Compound & Symmetry & Case & Method & Largest spin moment on one atom [μB] & Energy relative to the unstrained cell [meV/atom] & Mean in-plane stress, positive in tension [GPa] \\
\hline
Ni$_4$MnCu$_3$ & I4/mmm & +1.5% biaxial strain in the (001) plane, other dimensions held & PBE & 3.405 & 4.974 & 4.653 \\